First-principles data

According to DFT (r2SCAN), VMoC [#156] has a density of 7.57 g/cm³, an energy above competing phases of 72 meV/atom, a cohesive energy of 6.33 eV/atom and a states at Fermi level of 0.47 per eV per atom.
According to r²SCAN+rVV10, Ca4Sn3Te7 [R-3m] has a density of 5.18 g/cm³, an energy above competing phases of 45 meV/atom and a cohesive energy of 3.81 eV/atom.
At the DFT (r2SCAN) level, TiW4C5 [#194] shows a density of 13.58 g/cm³, an energy above competing phases of 11 meV/atom, a cohesive energy of 7.81 eV/atom and a states at Fermi level of 0.11 per eV per atom.
At the DFT (r2SCAN) level, Ta5C4H [#87] shows a density of 14.51 g/cm³, an energy above competing phases of 29 meV/atom, a cohesive energy of 7.89 eV/atom and a states at Fermi level of 0.26 per eV per atom.
According to DFT (r2SCAN), Al4SiC4 [P63mc] has a density of 3.03 g/cm³, an energy above competing phases of 149 meV/atom and a cohesive energy of 5.59 eV/atom. In experiments on it, the density is 3.03 g/cm³ (hexagonal).
At the DFT (r2SCAN) level, CsSi21As3 [Pm] shows a density of 2.70 g/cm³, an energy above competing phases of 55 meV/atom, a cohesive energy of 4.33 eV/atom and a states at Fermi level of 0.14 per eV per atom.
At the DFT (r2SCAN) level, Ti2Ru2Rh2Ga3 [#139] shows a density of 9.28 g/cm³, an energy above competing phases of 129 meV/atom, a cohesive energy of 5.29 eV/atom and a states at Fermi level of 0.51 per eV per atom.
At the DFT (r2SCAN) level, Sr2PbBi2Si3O12 [#2] shows a density of 5.98 g/cm³, an energy above competing phases of 22 meV/atom and a cohesive energy of 5.49 eV/atom.
According to r²SCAN+rVV10, ordered Sn0.1Si0.9 [#13] has a density of 2.90 g/cm³, an energy above competing phases of 49 meV/atom and a cohesive energy of 4.63 eV/atom.
At the DFT (r2SCAN) level, cuprous hexafluoroantimonate (CuSbF6) [#148] shows a density of 4.18 g/cm³, a cohesive energy of 3.64 eV/atom and a states at Fermi level of 0.17 per eV per atom.
At the DFT (r2SCAN) level, strontium lanthanum gallate (SrLaGaO4) [#63] shows a density of 6.41 g/cm³, an energy above competing phases of 7 meV/atom and a cohesive energy of 5.83 eV/atom. When SrLaGaO4 (K2NiF4 type, I4/mmm) is measured, the density is 6.388 g/cm³.
At the r²SCAN+rVV10 level, ordered Mg1.25Cd0.75HfO4 [#5] shows a density of 6.82 g/cm³, an energy above competing phases of 49 meV/atom and a cohesive energy of 6.02 eV/atom.
At the DFT (r2SCAN) level, HfMn26Co27 [#221] shows a density of 8.45 g/cm³, an energy above competing phases of 71 meV/atom, a cohesive energy of 4.17 eV/atom and a states at Fermi level of 0.76 per eV per atom.
According to DFT (r2SCAN), IrCuGa2 [#123] has a density of 12.10 g/cm³, an energy above competing phases of 175 meV/atom, a cohesive energy of 4.37 eV/atom and a states at Fermi level of 0.36 per eV per atom.
At the DFT (r2SCAN) level, K3AgHgSb2 [#7] shows a density of 4.01 g/cm³, an energy above competing phases of 52 meV/atom and a cohesive energy of 2.01 eV/atom.
At the DFT (r2SCAN) level, Tl4MoO5 [#82] shows a density of 7.32 g/cm³, an energy above competing phases of 25 meV/atom and a cohesive energy of 4.15 eV/atom.
At the DFT (r2SCAN) level, TaMo13As [P4/nmm] shows a density of 10.49 g/cm³, an energy above competing phases of 45 meV/atom, a cohesive energy of 5.64 eV/atom and a states at Fermi level of 0.47 per eV per atom.
At the DFT (r2SCAN) level, NaLi3WO5 [#2] shows a density of 5.14 g/cm³, an energy above competing phases of 33 meV/atom and a cohesive energy of 5.10 eV/atom.
According to r²SCAN+rVV10, MgTiTa2Mo2O12 [#65] has a density of 6.79 g/cm³, a cohesive energy of 6.66 eV/atom and a states at Fermi level of 0.087 per eV per atom.
At the DFT (r2SCAN) level, CuTe [P-3m1] (no spin) shows a density of 6.48 g/cm³, a cohesive energy of 3.07 eV/atom and a states at Fermi level of 0.666 per eV per atom. Experiment gives CuTe (Pmmn) a cohesive energy of 578 kJ/mol (heats of formation). Experiment gives CuTe (orthorhombic, Pmmn) a density of 7.09 g/cm³ (298 K).
At the DFT (r2SCAN) level, TiMnAl [P3m1] shows a density of 4.73 g/cm³, an energy above competing phases of 45 meV/atom, a cohesive energy of 4.15 eV/atom and a states at Fermi level of 0.27 per eV per atom.
According to DFT (r2SCAN), α-plumbic oxide has a density of 9.66 g/cm³, an energy above competing phases of -44 meV/atom and a cohesive energy of 3.80 eV/atom. In experiments on PbO2 (Pbcn), the density is 9530 kg/m³ (α). In experiments on PbO2 (tetragonal, P42/mnm), the cohesive energy is 3.3235 eV per atom (0 K).
According to DFT (r2SCAN), LiInN [#194] has a density of 5.68 g/cm³, an energy above competing phases of -35 meV/atom and a cohesive energy of 3.28 eV/atom.
At the r²SCAN+U level, LiFeVO4 [#74] shows a density of 4.07 g/cm³ and an energy above competing phases of 66 meV/atom.
At the r²SCAN+rVV10 level, UO2Cl2·H2O [P21/m] shows a density of 4.44 g/cm³, an energy above competing phases of 6 meV/atom and a cohesive energy of 4.78 eV/atom.
According to DFT (r2SCAN), trihafnium tetranitride (Hf3N4) [#63] has a density of 11.82 g/cm³, an energy above competing phases of 20 meV/atom and a cohesive energy of 7.32 eV/atom. Experimentally, Hf3N4 (cubic (c-Hf3N4), I-43d) has a density of 13.06 g/cm³.
At the r²SCAN+rVV10 level, Ta5Se2 [P4/mnc] shows a density of 12.98 g/cm³, an energy above competing phases of 13 meV/atom, a cohesive energy of 7.18 eV/atom and a states at Fermi level of 0.72 per eV per atom.
At the DFT (r2SCAN) level, Ba3La4Ge13 [#63] shows a density of 6.07 g/cm³, an energy above competing phases of 60 meV/atom, a cohesive energy of 4.29 eV/atom and a states at Fermi level of 0.40 per eV per atom.
At the r²SCAN+rVV10 level, Ca4Bi4WO13 [P4/m] shows a density of 5.67 g/cm³, an energy above competing phases of 143 meV/atom and a cohesive energy of 5.12 eV/atom.
According to DFT (r2SCAN), CsGaTeS [#9] has a density of 4.03 g/cm³, an energy above competing phases of 32 meV/atom and a cohesive energy of 3.24 eV/atom.
At the DFT (r2SCAN) level, CaY7SbSi3O20 [#1] shows a density of 4.50 g/cm³ and a cohesive energy of 6.65 eV/atom.
According to DFT (r2SCAN), Co7Si18 [C2/m] has a density of 4.66 g/cm³, an energy above competing phases of 83 meV/atom, a cohesive energy of 4.94 eV/atom and a states at Fermi level of 0.28 per eV per atom.